Calculated properties

According to DFT (r2SCAN), substitutional nitrogen on the oxygen site paired with substitutional tantalum on the hafnium site (N_O–Ta_Hf) in monoclinic hafnium oxide (P21/c) (charge 0, on the O site with 4 Hf at 2.14 to 2.25 Å, atom: Ta with 1 N at 1.97 Å and 6 O at 1.98 to 2.23 Å, part of the defect) has a ground-state Bader charge of Ta of 2.85 e.

At the HSE06-D3(BJ)//r²SCAN+rVV10 level, the etch step (*O)2SiF2 + H2O(g) → (*O)SiF2(OH) + *OH (H2O breaking the Si-O back bond; once the site has reacted with 2 HF) on bare α-quartz SiO2(0001), closed by siloxane bridges (1.44 nm² cell) (remark: r2SCAN+rVV10 missed its lab check on barriers) shows an intrinsic barrier from the adsorbed state of 1.03 eV, an ETS relative to the separated reactants of 0.76 eV and a transition-state energy relative to the final state, ETS − EFS of 0.85 eV.